Simulation summary

| crystal | case | theory | remark | overall barrier (without zero-point energy) [eV] | zero-point correction to the barrier [eV] | rate prefactor (300 °C) [s⁻¹] |
|---|---|---|---|---|---|---|
| outward diffusion of H at the stepped Mo(321) surface | the most weakly bound atom of an adsorbed layer of 10.8 H atoms/nm² (6 per cell), with the others left on the surface, from its most stable site up to 2.15 Å deep to that on the surface | rev-vdW-DF2 | not checked against measurements; a lower route may have been missed | 0.26 | -0.03 | 1e+13 |